| crystal | space group | functional | crystal density [g/cm³] | energy relative to competing phases [meV atom⁻¹] | cohesive energy of the solid [eV atom⁻¹] |
|---|---|---|---|---|---|
| BaSrAl4O8 | #44 | DFT-r2SCAN | 3.95 | -13 | 6.26 |